Calculated properties

DFT (PBE) gives a Ta-on-Nb substitution in 3R-Nb2CS2 (doped with 7.14% tantalum) a density of states within about 0.4 eV of the Fermi level of 0.283 states/eV per atom.
DFT (PBEsol) predicts that In5P3Bi2 (I-4m2) (remark: doubtful) has a density of states within about 0.4 eV of the Fermi level of 0.094 states/eV per atom.